## BaTiO3 (P21/m)
r²SCAN results
hole mass (harmonic mean over directions): 1.780 m_e

## CClN (R3m)
r2SCAN+D3(BJ) results
hole mass (harmonic mean over directions): 1.812 m_e

## As₂Li₃Lu (P3̄m1, no. 164)
r²SCAN results
hole mass (harmonic mean over directions): 0.276 m_e

## In₂N₅Sc₂Y (R3m, no. 160), [0001] axis strained uniaxially by +2.25%
GGA-PBEsol results
hole mass (harmonic mean over directions): 0.413 m_e
energy relative to the unstrained cell: 5.834 meV/atom
uniaxial stress, positive in tension: 6.959 GPa

## CaO₆Sc₂Si (Cc, no. 9)
r²SCAN results
remark: doubtful
hole mass (harmonic mean over directions): 2.947 m_e

## Cl₂FSn (I4/mmm, no. 139), under an applied pressure of 6 GPa
MVS results
hole mass (harmonic mean over directions): 0.446 m_e

## gallium phosphate (C2/m, no. 12)
GGA-PBEsol results
remark: doubtful
hole mass (harmonic mean over directions): 4.973 m_e

## Cd₅MgSe₆ (C222, no. 21)
LDA results
hole mass (harmonic mean over directions): 0.188 m_e

## AgCa₂Cl₆Li (R3, no. 146), +1% isotropic strain within the (0001) plane
optPBE-vdW results
hole mass (harmonic mean over directions): 3.437 m_e
energy relative to the unstrained cell: 0.482 meV/atom
mean in-plane stress, positive in tension: 0.397 GPa

## C₂H₄N₂Te₂ (P2₁/c, no. 14)
r2SCAN+D3(BJ) results
remark: doubtful
hole mass (harmonic mean over directions): 1.043 m_e

## YLuTa2N4O2 (Fmm2)
vdW-DF-cx results
hole mass (harmonic mean over directions): 0.314 m_e

## ordered Si₁.₅Ge₀.₅C (Cmc2₁, no. 36), [100] axis strained uniaxially by -0.5%
SCAN+rVV10 results
hole mass (harmonic mean over directions): 0.547 m_e

## RbSe₄TlY₂ (P6̄m2, no. 187), biaxially strained by +2% in the (112̄0) plane, cell otherwise fixed
LAK results
hole mass (harmonic mean over directions): 0.760 m_e

## ordered K₀.₅Na₀.₅TlCl₄ (I4̄, no. 82), [100] axis strained uniaxially by -3%
r²SCAN results
remark: doubtful
hole mass (harmonic mean over directions): 1.952 m_e

## Al₄As₃In₂P₃ (P3m1, no. 156)
r²SCAN results
hole mass (harmonic mean over directions): 0.296 m_e
shear modulus (Hill average): 41.41 GPa
Young's modulus (Hill average): 105.0 GPa
elastic constant C11: 138.2 GPa
elastic constant C12: 47.64 GPa

## LiAuH2S2 (Pm)
r²SCAN results
hole mass (harmonic mean over directions): 0.458 m_e

## ordered Al₀.₅Ga₀.₅VO₄ (Cm, no. 8)
GGA-PBEsol results
remark: doubtful: two programs disagree under PBEsol
hole mass (harmonic mean over directions): 2.760 m_e

## C₆H₁₀S₂ (P2₁/c, no. 14), +1.5% isotropic strain within the (001) plane
r2SCAN+D3(BJ) results
hole mass (harmonic mean over directions): 1.594 m_e

## ClRhTe (C2/m, no. 12), +1.2% shear, axes [001] and [010]
r2SCAN+D3(BJ) results
hole mass (harmonic mean over directions): 1.209 m_e
energy relative to the unstrained cell: 0.338 meV/atom
shear stress: 0.380 GPa

## C₂₄H₁₆F₄I₂N₂ (P1̄, no. 2), [010] axis strained uniaxially by -1.2%
r2SCAN+D3(BJ) results
remark: doubtful: the cells may differ in a second way, such as a distortion that only some of them made, so their differences needn't come from the stated change
hole mass (harmonic mean over directions): 4.529 m_e

## ordered SnS₀.₂Se₀.₆Te₀.₂ (I4mm, no. 107)
mBEEF results
remark: doubtful: the gap is so narrow that the bands may be inverted
hole mass (harmonic mean over directions): 0.141 m_e

## CIn₂N₂O₂ (P6₃/mmc, no. 194)
MS2 results
remark: doubtful
hole mass (harmonic mean over directions): 1.340 m_e

## AlNbO₆Pb₂ (Fm3̄m, no. 225), [110] axis strained uniaxially by +1.2%
optB88-vdW results
hole mass (harmonic mean over directions): 0.429 m_e

## C₄H₄I₂ZnN₂ (C2/c, no. 15)
rVV10 results
hole mass (harmonic mean over directions): 0.641 m_e
shear modulus (Hill average): 7.73 GPa
Young's modulus (Hill average): 20.34 GPa
Poisson's ratio (Hill average): 0.315

## BrC₅F₃OS (P2₁/c, no. 14)
LDA results
hole mass (harmonic mean over directions): 3.409 m_e

## CNRb (R3m, no. 160)
LDA results
hole mass (harmonic mean over directions): 2.333 m_e

## antimony pentachloride (P6₃/mmc, no. 194), under an applied pressure of 1.5 GPa
r2SCAN+D4 results
remark: doubtful
hole mass (harmonic mean over directions): 3.228 m_e

## AgBi₂CuO₄ (P6̄m2, no. 187)
EV93 results
hole mass (harmonic mean over directions): 1.809 m_e

## germanium tetrabromide (I4̄2m, no. 121), under an applied pressure of 6 GPa
r2SCAN+D3(BJ) results
remark: doubtful
hole mass (harmonic mean over directions): 0.674 m_e

## Cu₂Se₃Si (P2₁/c, no. 14), biaxially strained by +1.5% in the (001) plane, cell otherwise fixed
GGA-PBEsol results
hole mass (harmonic mean over directions): 1.159 m_e
energy relative to the unstrained cell: 3.220 meV/atom
mean in-plane stress, positive in tension: 1.703 GPa

## CsPbH (P21/m)
GGA-PBEsol results
remark: doubtful: the gap is so narrow that the bands may be inverted
hole mass (harmonic mean over directions): 1.402 m_e

## BrClGe (C2/m, no. 12), under an applied pressure of 4 GPa
LDA results
hole mass (harmonic mean over directions): 0.939 m_e